When a (110) slab of Cs$_{3}$CoF$_{6}$ (Fm-3m, cubic) (slab thickness = 10.2 Å) is calculated with GGA-PBE (remark: not the ground state; doubtful: the cell may not be fully relaxed), the film thickness measured between the outermost atomic centers is 9.037 angstrom.
When a (100) slab of Al$_{3}$PAs$_{2}$ (I-4m2, tetragonal) (slab thickness = 3.9 Å) is calculated with LDA (remark: doubtful), the film thickness measured between the outermost atomic centers is 2.636 angstrom.
When a (11-20) slab of Au$_{3}$AgIn (P3m1, trigonal) (slab thickness = 4.6 Å) is calculated with GGA-PBE, the film thickness measured between the outermost atomic centers is 2.817 angstrom.
We ran GGA-PBE on the (110) surface of diaspore (HAlO2) (Pnma) (6.9 Å film) and found that its film thickness measured between the outermost atomic centers is 7.543 angstrom and its closest atom–atom distance is 0.979 angstrom.
We ran GGA-PBE on the (100) surface of α-MgH2 (P42/mnm) (9.0 Å film) and found that its film thickness measured between the outermost atomic centers is 8.781 angstrom and its closest atom–atom distance is 1.880 angstrom.
We ran GGA-PBEsol on a (001) slab of sodium hydride (NaH) (Fm-3m, cubic) (slab thickness = 12.0 Å) and found that its film thickness measured between the outermost atomic centers is 9.599 angstrom and its closest atom–atom distance is 2.382 angstrom.
When a (11-20) slab of Cs$_{2}$HF (R-3m, rhombohedral) (slab thickness = 8.6 Å) is calculated with GGA-PBEsol, the film thickness measured between the outermost atomic centers is 6.467 angstrom and the closest atom–atom distance is 2.790 angstrom.
We ran GGA-PBEsol on a (11-20) slab of N-phase sodium niobate (slab thickness = 8.2 Å) (remark: doubtful) and found that its film thickness measured between the outermost atomic centers is 8.711 angstrom and its closest atom–atom distance is 1.755 angstrom.
We ran LDA on the (110) surface of KNaH2 (P4/mmm) (12.8 Å film) and found that its film thickness measured between the outermost atomic centers is 10.67 angstrom and its closest atom–atom distance is 2.310 angstrom.
When the (111) surface of CdH2 (Fm-3m) (17.5 Å film) is calculated with r²SCAN (remark: doubtful: the cells may differ in a second way, such as a distortion that only some of them made, so their differences needn't come from the stated change), the film thickness measured between the outermost atomic centers is 18.55 angstrom and the closest atom–atom distance is 1.711 angstrom.
We ran GGA-PBEsol on a (110) slab of calcium hydride (CaH$_{2}$) (Fm-3m, cubic) (slab thickness = 17.1 Å) and found that its film thickness measured between the outermost atomic centers is 15.28 angstrom and its closest atom–atom distance is 2.227 angstrom.
We ran LDA on a (001) slab of wolframite-type nickel tungstate (slab thickness = 7.3 Å) and found that its film thickness measured between the outermost atomic centers is 6.393 angstrom.
We ran GGA-PBEsol on a (11-20) slab of TaWN$_{2}$ (P3m1, trigonal) (slab thickness = 9.1 Å) and found that its film thickness measured between the outermost atomic centers is 8.055 angstrom.
When a (11-20) slab of ordered Hf$_{0.5}$Ti$_{0.5}$H$_{2}$ (R-3m, rhombohedral) (slab thickness = 6.6 Å) is calculated with GGA-PBE, the film thickness measured between the outermost atomic centers is 5.200 angstrom and the closest atom–atom distance is 1.812 angstrom.
When a (001) slab of rock-salt nickel oxide (slab thickness = 10.2 Å) is calculated with GGA-PBEsol (remark: not the ground state; doubtful), the film thickness measured between the outermost atomic centers is 8.384 angstrom and the closest atom–atom distance is 1.934 angstrom.
When a (11-20) slab of ordered Rb$_{0.5}$K$_{0.5}$H (R-3m, rhombohedral) (slab thickness = 6.2 Å) is calculated with GGA-PBE, the film thickness measured between the outermost atomic centers is 4.170 angstrom and the closest atom–atom distance is 2.789 angstrom.